First-principles data

According to rev-vdW-DF2, CH3O* on CH2CHCH2-precovered Mo(321), 2.7 CH2CHCH2 nm⁻² (surface cell area 1.11 nm²) (remark: the layer rearranges into a higher form than its reference, and a lower one may exist) has a d(O_ads–Mo_surf), shortest of 2.10 Å, a carbon–hydrogen bond length in the adsorbate of 1.10 Å and a carbon–oxygen bond length in the adsorbate of 1.43 Å.